DFT (PBE) predicts that Cs4InNbBr12 (R-3m) (+1.6% uniaxial strain along [11-20]) has an energy relative to the unstrained cell of 0.206 meV/atom and a uniaxial stress, positive in tension of 0.124 GPa.
rev-vdW-DF2 predicts that Sn5S3Se7 (P3m1, No. 156) ((0001) biaxial strain, ε = +3%) has an energy relative to the unstrained cell of 14.57 meV/atom and a mean in-plane stress, positive in tension of 2.936 GPa.
MACE-MPA-0 (machine-learned potential) gives Fe2PtNi (Cmmm) (-1.5% biaxial strain in the (010) plane) an energy relative to the unstrained cell of 4.129 meV/atom and a mean in-plane stress, positive in tension of -3.556 GPa.
DFT (PBEsol) gives Hf2ZrTiO8 (P-42m, No. 111) (uniaxially strained by -0.75% along [100]) an energy relative to the unstrained cell of 0.689 meV/atom and a uniaxial stress, positive in tension of -2.540 GPa.